Compound & Symmetry & Case & Theory & Remark & ΔE_sub [eV] \\
\hline
Pd7In & Fm-3m & Pb substituting for In, 1 in 4 & r2SCAN+SOC & - & 0.83 \\
Y2Pt & Pnma & Zn_Pt center, substitution level 1/8 & PBEsol & - & 2.16 \\
Ga4Al2P3As3 & P-4m2 & Sn_Ga center (site 1 of 2), substitution level 1/16 & LDA & doubtful: it includes the strain energy of another functional's geometry & 1.49 \\
sudovikovite (platinum(IV) selenide) & - & Sn_Pt center, substitution level 1/9 & rev-vdW-DF2 & doubtful: it relaxed to a cell whose proportions differ from the given one's by over 8% & 0.24 \\
HfMn4In & F-43m & Ti substituting for Hf, 1 in 4 & r2SCAN & doubtful & 0.10 \\
La3InO6 & Cmc21 & P_O center (site 4 of 4), substitution level 1/24 & PBEsol & - & 5.49 \\
stannite-type CZGeS & - & B_Ge center, substitution level 1/4 & PET-OMat-S (machine-learned potential) & - & 0.29 \\
Ti2Pd9Al & P4/mmm & Pb_Al center, substitution level 1/4 & mBEEF & doubtful: it includes the strain energy of another functional's geometry & 1.81 \\
In5AlP3Sb3 & Cm & Bi_Sb center (next to 4 In), substitution level 1/9 & HSE06 & doubtful: it includes the strain energy of another functional's geometry & 0.49 \\
Cu2HgSiS3Te & Cm & Sb_Si center, substitution level 1/4 & r2SCAN & - & 1.86 \\
dizirconium silicide (Zr2Si) & I4/mcm & Na_Si center, substitution level 1/8 & optB86b-vdW & doubtful: it includes the strain energy of another functional's geometry & 5.05 \\
La5Ge2Te & Fmmm & Sn_Ge center (site 2 of 2), substitution level 1/8 & PBEsol & - & 0.28 \\
YRu2Ge2 & I4/mmm & Sb_Ge center, substitution level 1/10 & PET-OMAD-S (machine-learned potential) & - & 0.73 \\
LiInPb2O6 & R3 & Sn_In center, substitution level 1/4 & PBEsol & - & -0.95 \\
Hf2ZrS3Se3 & R3 & Bi_Zr center, substitution level 1/4 & rev-vdW-DF2 & doubtful: it includes the strain energy of another functional's geometry & 4.41 \\
GaAlAsSb & R3m & Pb_Ga center (next to 4 As), substitution level 1/8 & r2SCAN-L & doubtful: it includes the strain energy of another functional's geometry & 1.32 \\
Cu3In2GaSe6 & C2 & Mn_Cu center (site 2 of 4), substitution level 1/6 & r2SCAN & - & 0.06 \\
W3Rh5 & Amm2 & Nb substituting for W (site 1 of 3), 1 in 12 & r2SCAN & - & -0.84 \\
Cu3Au-type MnNi3 & - & Cd_Mn center, substitution level 1/8 & GAM & doubtful: it includes the strain energy of another functional's geometry & 1.46 \\
GeSb4Se4 & P-3m1 & In substituting for Ge, 1 in 4 & MACE-MPA-0 (machine-learned potential) & doubtful: it includes the strain energy of another functional's geometry & -0.40 \\
IrSF & R3m & Se substituting for S, 1 in 16 & HSE06+D3(BJ) & doubtful: it includes the strain energy of another functional's geometry & 0.49 \\
diindium selenide (In2Se) & C2/m & Tl_In center (next to 4 In and 2 Se), substitution level 1/16 & vdW-DF-C09 & doubtful: it includes the strain energy of another functional's geometry & -0.04 \\
Li2BaMg2Si2 & R-3m & Ga_Li center, substitution level 1/14 & BEEF-vdW & doubtful: it includes the strain energy of another functional's geometry & 0.19 \\
RhTaO4 & P2/c & Ir_Rh center, substitution level 1/4 & r2SCAN & - & 0.78 \\
CuAl5 & P-3m1 & Mn_Cu center, substitution level 1/4 & PBEsol & - & 0.10 \\
PtAu2Sn3 & R-3c & Ge_Sn center, substitution level 1/12 & r2SCAN+SOC & doubtful: it includes the strain energy of another functional's geometry & 0.55 \\
NbCo4Al & F-43m & Ge substituting for Al, 1 in 4 & r2SCAN & - & 1.07 \\
Ga6P3AsSb2 & P3m1 & Ge_Sb center (site 2 of 2), substitution level 1/6 & PBEsol & - & 0.00 \\
Sr2NbN3 & C2/c & Ir_Nb center, substitution level 1/4 & MACE-MPA-0 (machine-learned potential) & - & 5.15 \\
La6Sn2Te3S & P-1 & Sr_La center (next to 2 S, 1 Sn and 3 Te), substitution level 1/18 & BEEF-vdW & doubtful: it includes the strain energy of another functional's geometry & -0.06 \\
ordered Ta0.4Nb0.6Ru & P2/m & Hf_Ta center, substitution level 1/6 & PBEsol & - & -0.36 \\
RuPt12Pd3 & P4/mmm & Cu_Pt center (site 3 of 5), substitution level 1/24 & AM05 & doubtful: it includes the strain energy of another functional's geometry & -0.23 \\